r²SCAN+rVV10 gives free-standing monolayer 1H-MoS2 with a 21.8°, S-S-bonded 5-7 tilt boundary and one adsorbed In atom (at the energy maximum along the penetration reaction coordinate) (remark: the spin state depends on the k-mesh) a Hirshfeld moment of In of 0.04 μB and a net spin moment of 3 μB.
r²SCAN+rVV10 predicts that one indium adatom on free-standing graphene bearing a Stone-Wales defect (in its adsorbed configuration) (remark: the atom heals the defect; the spin state depends on the k-mesh) has a Hirshfeld moment of In of 0.08 μB and a net spin moment of 0 μB.
r²SCAN+rVV10 predicts that single In atom on freestanding pristine monolayer 1H-MoSe2 (in its adsorbed configuration) (remark: the spin state depends on the k-mesh) has a Hirshfeld moment of In of 0.02 μB and a net spin moment of 1 μB.
r²SCAN+rVV10 predicts that isolated In atom on defective free-standing ML 1T-HfS2 (one V_S, upper S sublayer) (at the site where it settles coming from above) (remark: the spin state depends on the k-mesh) has a Hirshfeld moment of In of 0.01 μB and a net spin moment of 1 μB.
r²SCAN+rVV10 gives In single atom + V_Se(top) + V_Se(bottom), nearest pair, in free-standing 1T-HfSe2 monolayer (at the energy maximum along the penetration reaction coordinate) (remark: the spin state depends on the k-mesh) a Hirshfeld moment of In of 0.28 μB and a net spin moment of 1 μB.